DFT results

Crystal  Symmetry  Theory  Remark  Bulk modulus [GPa]
Fe2Co2PtNi  P4mm, No. 99  EAM (force field)  -  204
V2NbMoO8  Cmmm, No. 65  PET-OMat-S (machine-learned potential)  doubtful: it relaxed to a cell whose proportions differ from the given one's by over 8%  193